Calculated properties

## thermal ALD of CoSi2 on Co/Si-terminated CoSi2(110) from Co(iPr-amd)2, then SiH3CH3, doses: 10 Pa for 2 s then 100 Pa for 10 s, with 5 s purges, iPr-amd: N,N'-diisopropylacetamidinate
a mean-field microkinetic model on r²SCAN+rVV10//rev-vdW-DF2 (worse than guessing on published processes) results
remark: this model missed its lab check; the precursor already loosens a ligand as it lands; the model has no sink for the precursor's carbon, so any that stays limits growth; the precursor may be bound too weakly, as this method favours another spin; no growth of CoSi2, with solid C favoured; that may be false, as this functional puts deposition too far uphill
net Co loading per cycle at T = 400 °C: 0.00 atoms/nm²
net Si loading per cycle at T = 400 °C: 0.00 atoms/nm²

## bixbyite diindium trioxide, nitrogen–zinc defect pair ($\mathrm{N_{O}}$–$\mathrm{Zn_{In}}$), charge +1, spin 1/2, on the In site with 6 O at a mean 2.19 Å, about C1 symmetry, nucleus: N with 1 O at 1.37 Å and 2 In at 2.27 to 2.29 Å, part of the defect and with the most spin
DD-PBE0 on HSE06 geometries results
¹⁴N isotropic hyperfine coupling constant: 29.6 MHz
dipolar hyperfine coupling T of ¹⁴N (A∥ = A$_{iso}$ + 2T): 34.3 MHz
C$_{Q}$(¹⁴N): -5.75 MHz
∫(ρ↑ − ρ↓) dV over the atom's Voronoi cell: 0.665 electrons

## the gas-phase ligand exchange MoH2(O)Cl2 + BH3 → MoH3(O)Cl + BH2Cl
ωB97X-D3(BJ) results
internuclear separation of the reacting Mo–Cl bond in the first reactant: 2.27 Å
Mo-Cl Mayer BO (reacting bond, reactant 1): 1.02
Hirshfeld charge of Mo in the first reactant: 0.71 e
separation between the B and H atoms of the second reactant's reacting bond: 1.20 Å
MBO of the reacting B–H bond in reactant 2: 0.98
boron partial charge in reactant 2 (Hirshfeld scheme): 0.18 e

## amorphous HfO2 with 6.7 OH per nm², reaction O-H* + TiCl4 → O-TiCl3* + HCl (first ligand exchange), 1.19 nm² cell
r²SCAN+rVV10 results
remark: one patch of a glass that a learned potential made
ZPE(adsorbed pre-reaction complex) − ZPE(separated reactants): 0.03 eV
ZPE contribution to ΔE$_{rxn}$ (separated products relative to separated reactants): -0.12 eV